Simulation summary

At the r2SCAN with the gap of HSE06, with independent particles level, NaGaTe2 (sodium gallium telluride) (I-42d) shows a maximum principal index of refraction at λ = 1550 nm of 2.56.
At the HSE06 level, Mg2Ge3O8 (P63mc) shows a calculated band-gap energy of 4.84 eV.
At the r2SCAN, quasi-harmonic to first order level, Ir3Ge7 (Im-3m) shows a direction-averaged linear expansion coefficient αL(300 K) computed with the r2SCAN functional of 9.4 ×10⁻⁶ K⁻¹, a mean αL (r²SCAN, 300–1000 K) of 10.0 ×10⁻⁶ K⁻¹, an average Grüneisen parameter at 300 K (r2SCAN) of 1.89 and a r2SCAN thermal pressure coefficient at 300 K of 4.47 MPa/K.
According to Boltzmann equation in the hybrid HSE06, Er2GaTe (erbium gallium telluride) (Cmcm) has a coherence fraction κC/κL at 300 K (HSE06, BTE) of 2.00 % and an average phonon broadening relative to mode frequency at 300 K from the BTE with the HSE06 hybrid functional of 1.00 %.
According to r2SCAN+U, Ca3Mg2Fe(CO3)6 (P-1) (remark: without scattering by spins) has a r2SCAN+U phonon thermal conductivity in the a direction at 300 K from Boltzmann transport theory of 5.04 W/mK, a κ_lat,b (300 K, BTE, r²SCAN+U) of 4.43 W/mK, a κph ∥ c (300 K, BTE, r2SCAN with Hubbard U) of 4.16 W/mK, a lattice thermal conductivity along the most conductive direction at 300 K (BTE, r2SCAN+U) of 5.04 W/mK and an orientation-averaged κph at 300 K with all elements monoisotopic (Boltzmann transport, r2SCAN with a Hubbard U correction) of 4.59 W/mK.
According to r2SCAN+rVV10, InSbSe3 (P21/m) has a phonon thermal conductivity κph in the direction where it is highest, from the Boltzmann equation with r2SCAN at 300 K of 1.35 W/mK.
According to r2SCAN+rVV10, the (201) surface of NaSbI4 (C2/m) has an E_surf of 0.20 J m-2.
According to r2SCAN, Ca5Si2N6 (C2/c) has a largest principal value of the lattice thermal conductivity tensor at 300 K calculated with the r²SCAN functional of 2.87 W/mK.
According to r2SCAN, Rh7Ge (rhodium germanide) (Cmmm) has a calculated band-gap energy of 0.00 eV.
At the r2SCAN level, intermetallic CePdHg (P-62m) (remark: the magnetic order is undecided) shows a net magnetization of 0.39 μ_B/atom.
According to r2SCAN+rVV10, a (11-23) slab of Cd4ZnTe5 (cadmium zinc telluride) (R3m) has an E_surf of 0.44 J m-2.
At the r2SCAN+rVV10 level, intermetallic LiBa4Ag3 (Pmm2) shows a net magnetization of 0.00 μ_B/atom.
At the r2SCAN level, Cs2Bi2ZnS5 (Pnma) shows an ε∞ (r2SCAN) of 6.17.
According to r2SCAN+rVV10, MgHgSeS (P3m1) has a modulus of rigidity of 15 GPa and an E-modulus of 41 GPa.
According to r2SCAN, intermetallic HfMnCo4(1 0 0) surface (F-43m) has an E_surf of 2.53 J m-2.
At the r2SCAN level, intermetallic Fe7Ga3 (C2/m) shows a calculated band-gap energy of 0.00 eV.
At the r2SCANh level, Cu2InGaS4 (copper indium gallium sulfide) (I-42m) shows a heat of formation of -0.72 eV atom⁻¹.
At the r2SCAN with the coupling to phonons level, Sc2ZrN3 (scandium zirconium nitride) (P-3m1) (spin-orbit: if heavy) shows a r2SCAN electronic specific heat coefficient γ, including any spin-orbit correction of 3.17 mJ/(mol K²).
According to r2SCAN+rVV10, RbSn2Sb2 (rubidium tin antimonide) (C2/m) has a net magnetization of 0.00 μ_B/atom.
According to HSE06+D3, Bi3GaTe6 (bismuth gallium telluride) (R3m) has a calculated band-gap energy of 0.00 eV.
At the rev-vdW-DF2 level, Nb5Te2 (I4/mmm) shows a density of 8.15 g/cm³, an E_compound − E_competing phases of 21 meV atom⁻¹ and a D(EF) of 0.96 per eV per atom.
According to r2SCAN, strontium orthogermanate (P-3m1) has a heat of formation of -2.62 eV atom⁻¹.
According to r2SCAN, Ti6CN3 (P21/m) has a heat of formation of -1.39 eV atom⁻¹.
According to HSE06, calcite-type GaBO3 (R-3c) has a calculated minimum direct band gap of 6.24 eV, a density of 4.98 g/cm³ and an E_compound − E_competing phases of -8 meV atom⁻¹.